formula & symmetry & case & functional & lowest zone-centre optic mode frequency (negative when imaginary) [cm^-1] \\
\hline
MnCo & P-6m2 & - & DFT (PBEsol) & 224.2 \\
antifluorite lithium oxide & - & -2% biaxial strain in the (111) plane & rigid-ion Morse (force field) & 504.1 \\
GaAl2Sb3 & P3m1 & - & DFT (PBEsol) & 42.32 \\
anatase TiO2 & I41/amd & -3% biaxial strain in the (100) plane, other dimensions held & SevenNet-l3i5 (machine-learned potential) & 93.34 \\